First-principles data

B3LYP-D4/C-PCM predicts that the first transition state in the aqueous cleavage of the Si-H bond of Si(OSiH3)3-H (a cluster model of silicon's native oxide) by water (helped by H3PO4) (3 further explicit waters, etchant at 1 mol/L, associative path; at this point: Si-O forms) has a Si–H_LG distance (LG: leaving group) of 1.460 Å, an imaginary frequency (absolute value) of 67 1/cm, a length of the forming Si–O bond of 2.240 Å and an angle between the forming bond and the leaving-group bond of 78 deg.

scalar-relativistic r2SCAN gives an isolated pair of neutral Kr and Hg atoms (lowest electronic state found, the interaction energy over the bare nuclei's repulsion) (remark: not checked against measurements) a screening function of the repulsive pair potential at 0.35 Å of 0.0830, a screening function of the repulsive pair potential at 0.4 Å of 0.0655, a screening function of the repulsive pair potential at 0.45 Å of 0.0520, a screening function of the repulsive pair potential at 0.5 Å of 0.0411, a screening function of the repulsive pair potential at 0.6 Å of 0.0265 and a screening function of the repulsive pair potential at 0.7 Å of 0.0180.

RPBE//rev-vdW-DF2 predicts that the reaction Pt(PF3)4(g) + SiH3N(CH3)2(g) → PtSi(s) + HN(CH3)2(g) + 4 PF3(g) + H2(g) (remark: this method missed its lab check, putting depositions too far uphill) has a ΔEel for the reaction of 0.27 eV, a reaction free energy at 200 °C with each gas at 1 bar of -2.76 eV, a reaction free energy at 300 °C with each gas at 1 bar of -3.34 eV and a reaction free energy at 400 °C with each gas at 1 bar of -3.91 eV.

RPBE on rescaled r2SCAN geometries gives C bound to the Ti vacancy in titanium trialuminide (I4/mmm) (C coordinated by 4 Al and 1 Ti, vacancy formation energy included, C referenced to diamond and removed Ti to elemental Ti) (remark: not checked against measurements; a site further from the vacancy may bind it more) a solution energy without ZPE correction of 3.22 eV.

B2GP-PLYP-D3(BJ)//ωB97X-D3(BJ) predicts that the dissociative attachment process e + RhCl₃ → Cl⁻ + RhCl₂ in the gas phase (remark: not checked against measurements; a ground state's spin is unsure) has an Eth (thermochemical, 0 K) of -1.27 eV.

r2SCAN+rVV10 gives a free-standing (-111) film of 2 cation layers cut from monoclinic (P21/c) ZrO2 (in-plane lattice relaxed, with areas as cut, bare) (remark: not checked against measurements; the k-mesh can miss a band edge) an average ionization potential of the two surfaces of 7.22 eV, a mean of the top- and bottom-surface EAs of 2.73 eV and a calculated electronic band gap (counting any surface states) of 4.49 eV.

r2SCAN + transition-state theory with a kT/h prefactor predicts that V_O near the a-Al₂O₃/a-InGaZn₄O₇ interface (6.4 Å into the amorphous InGaZn4O7 from interface 1, total charge +1, reaction: H in the O vacancy → the vacancy + H on a nearby anion) (remark: one path at one site in one model; not checked against measurements) has a common logarithm of the forward rate coefficient in s⁻¹, with zero-point correction, at 125 °C of 1.4 and a common logarithm of the forward rate coefficient in s⁻¹, with zero-point correction, at 400 °C of 6.3.

binary-encounter-Bethe (BEB) theory on Hartree-Fock orbitals with an ωB97M-V threshold gives gaseous Al(C5Me5) (name: (pentamethylcyclopentadienyl)aluminium) (remark: not checked against measurements) a 8 eV total electron ionisation (EI) cross-section of 0.277 Å², a 10 eV total electron ionisation (EI) cross-section of 1.89 Å², a 12 eV total electron ionisation (EI) cross-section of 3.50 Å², a 15 eV total electron ionisation (EI) cross-section of 5.83 Å², a 20 eV total electron ionisation (EI) cross-section of 11.5 Å² and a 30 eV total electron ionisation (EI) cross-section of 19.6 Å².

r2SCAN ΔSCF on r2SCAN+rVV10 geometries gives a Hf atom (bonded to 3 N and 5 C, and to N of the surface) of intact adsorbed HfCp(NMe2)3 on clean TiN(100) surface (coverage 0.86 × 10¹⁴ cm⁻²) (remark: not checked against measurements; less sure for a transition metal in a compound) a core-level Hf 4f7/2 binding-energy shift (relative to Hf bonded to 3 N and 5 C in gaseous HfCp(NMe2)3, after adding the adsorbate-free surface's work function) of -1.28 eV, an initial-state part of the Hf 4f7/2 shift (relative to Hf bonded to 3 N and 5 C in gaseous HfCp(NMe2)3, after adding the adsorbate-free surface's work function) of 1.59 eV and a final-state (screening) part of the Hf 4f7/2 shift (relative to Hf bonded to 3 N and 5 C in gaseous HfCp(NMe2)3, after adding the adsorbate-free surface's work function) of -2.87 eV.

hybrid DFT (HSE06) predicts that Y₅Ge₄ (Cmce) (r2SCAN-optimized geometry with lattice parameters b < c < a) has a vF (Fermi-surface average) of 4.13 ×10⁵ m/s.

LAK ΔSCF on r2SCAN geometries predicts that an O atom (neighbours Ga at 1.92 Å (which has 4 O), In at 2.15 Å (6 O), In at 2.36 Å (6 O), In at 2.39 Å (6 O); 2.35 Å from the defect) at interstitial H (charge -1; as H on metal; nearest metals Ga at 1.5 Å, Ga at 2.5 Å, In at 2.6 Å, In at 3.0 Å and In at 3.1 Å) in amorphous In-Ga-Zn oxide (In:Ga:Zn = 2:2:1) (remark: not checked against measurements; a learned potential made the glass; usually not the lowest form at this charge; includes a lasting rearrangement of the glass; without the cell's charged background, about 0.2 eV higher per unit of positive charge) has a ΔEB(O 1s) with respect to the pristine-film O average of -0.24 eV.

one-shot HSE06 on r2SCAN+rVV10 orbitals and geometries predicts that a free-standing (-101) film of 8 cation layers cut from monoclinic (P21/c) Hf0.5Zr0.5O2 (Hf and Zr in alternate planes, with 1 HF taken up on each face per 35 Å² cell) (remark: not checked against measurements; sensitive to the arrangement of H) has an ionisation potential shift relative to the clean slab (measured from the bulk valence band maximum, averaged over the two faces) of 0.91 eV.

r2SCAN + Landauer transport predicts that Zn substitutionals on Ti sites at the (011) TB in C54 TiSi₂ (0.88 solute atoms per nm², with a the shortest axis and c the longest) (remark: this method missed its lab check on pure metals' clean boundaries; may not be converged) has a ΔγGB (specific resistance change from the clean GB) of 0.386 fΩ m², a specific resistance of 1.21 fΩ m², a mean electron reflection probability of 42.6 % and a ballistic Landauer conductance per unit area of 0.3514 ×10¹⁵ S/m².

rev-vdW-DF2 predicts that a 3-atom Mg cluster on bare α-Al2O3(0001) (unreacted with the surface) (remark: the same calculation in r2SCAN+rVV10 missed its lab check) has an energy of the heaped or upright form less the flat-lying form of 1.01 eV.

rev-vdW-DF2//r2SCAN+rVV10 gives the reaction HfCp(NMe2)3 → C11H22HfN3* + H* (by C-H scission; HfCp(NMe2)3 = (cyclopentadienyl)tris(dimethylamido)hafnium) at a full inhibitor layer of CF3COOH (bound by CF3COOH → C2OF3* + O* + ½ H2; 3.4 per nm²), less one molecule per cell, on bare W(110) (1.48 nm² cell) (remark: not checked against measurements; a product has no bond to the surface, and might desorb) an energy change of reaction from isolated reactants to adsorbed products of -1.70 eV.

hybrid DFT (HSE06) predicts that polar orthorhombic (Pca21) ZrO2 with Mo on 12.5% of the cation sites and compensating vacancies on 6.25% of the cation sites (stress-free, one quasi-random Zr26Mo4O64 cell, single domain, axis 1 the long one and 3 along the polarization as counted from fluorite) (remark: not checked against measurements; the polar phase is strongly distorted; uncertain, as one strain is very soft; functionals disagree widely) has a piezoelectric modulus d33 of 1.5 pm/V.